First-principles data

Compound & Case & Theory & Remark & Result \\
\hline
hydrogen-terminated germanium (111) with one Ge-H bond per top-layer atom & etch step (*Ge)SiHF2 → *GeH + SiF2(g) (SiF2 leaving), in-plane cell area of 1.25 nm² & transition-state theory on rev-vdW-DF2//r2SCAN+rVV10 & r2SCAN+rVV10 missed its lab check on barriers & log10(k/s⁻¹) for barrier crossing at 25 °C -23.2; log10(k/s⁻¹) for barrier crossing at 250 °C -7.6; log10(k/s⁻¹) for barrier crossing at 600 °C 0.7 \\
OH-terminated α-cristobalite SiO2(101) with 4.9 OH nm⁻² as single silanols & reaction O-SiH2(NEt2)* + NH2 → O-SiH2(NEtCHMe)* + NH3 (hydrogen abstraction by a radical; following O-H* + SiH2(NEt2)2 → O-SiH2(NEt2)* + HNEt2; the grafted Si is bonded to one O of the surface), simulation cell of area 1.63 nm² & transition-state theory on HSE06-D3(BJ)//r2SCAN+rVV10 with a CCSD(T) cluster correction & not checked against measurements; depends by tenths of an eV on whether the radical is hydrogen-bonded; depends on whether the radical takes a hydrogen bond & base-10 logarithm of the forward reaction rate constant (s⁻¹) from the adsorbed complex at 100 °C 5.5; base-10 logarithm of the forward reaction rate constant (s⁻¹) from the adsorbed complex at 200 °C 7.2 \\
H-terminated Si0.5Ge0.5(100)-(2×1) with one H per dimer atom & etch step (*Ge)2(*GeH)Si(OH) + H2O(g) → (*Ge)2Si(OH)2 + *GeH2 (H2O breaking the Si-Ge dimer bond), 1.22 nm² slab cell, reaction at the Si with starting bonds of 1.66 Å to O and 2.39, 2.39 and 2.46 Å to Ge, of which the 2.46 Å one is cleaved & transition-state theory on HSE06-D3(BJ)//r2SCAN+rVV10 with a ωB97M-V cluster correction & r2SCAN+rVV10 missed its lab check on barriers; one random arrangement of the alloy & log10 k (k in s⁻¹, reaction from the adsorbed state, 25 °C) -9.0; log10 k (k in s⁻¹, reaction from the adsorbed state, 250 °C) -0.1; log10 k (k in s⁻¹, reaction from the adsorbed state, 600 °C) 4.6 \\
bare Pt(111) & reaction SiH2Cl* → SiH2* + Cl* (further dissociation; following SiH2Cl2 → SiH2Cl* + Cl*; the grafted Si is bonded to one Pt of the surface), 1.07 nm² cell & transition-state theory on rev-vdW-DF2//r2SCAN+rVV10 & not checked against measurements; its electronic state is in doubt & log10 of the rate constant in s⁻¹ at 100 °C 7.0; log10 of the rate constant in s⁻¹ at 200 °C 8.1; log10 of the rate constant in s⁻¹ at 300 °C 8.9; log10 of the rate constant in s⁻¹ at 400 °C 9.4 \\
beta-Si3N4 (0001) surface bearing 6.0 NH2 and 6.0 NH per nm² & etch step (*N)2(*NH)Si(NH2) + HF(g) + H2O(g) → (*N)(*NH)SiF(NH2) + *NH + H2O(g) (HF breaking the Si-N back bond (to *N), with H2O as the proton's relay), cell area 1.50 nm² & transition-state theory on HSE06-D3(BJ)//r2SCAN+rVV10 & r2SCAN+rVV10 missed its lab check on barriers & log10 of the surface reaction rate constant in s⁻¹ at 25 °C, from the adsorbed state -28.8; log10 of the surface reaction rate constant in s⁻¹ at 250 °C, from the adsorbed state -11.0; log10 of the surface reaction rate constant in s⁻¹ at 600 °C, from the adsorbed state -1.5 \\
Si(100)(2×1) with two H atoms per dimer (one on each Si) & etch step (*Si)2(*SiH)CF + HF(g) → (*Si)2CHF + *SiHF (HF breaking the C-Si dimer bond; C in place of the reacting Si atom), in-plane cell area of 1.18 nm² & transition-state theory on r2SCAN+rVV10 & this method missed its lab check on barriers & log10 k (k in s⁻¹, reaction from the adsorbed state, 25 °C) -15.5; log10 k (k in s⁻¹, reaction from the adsorbed state, 250 °C) -3.3; log10 k (k in s⁻¹, reaction from the adsorbed state, 600 °C) 3.2 \\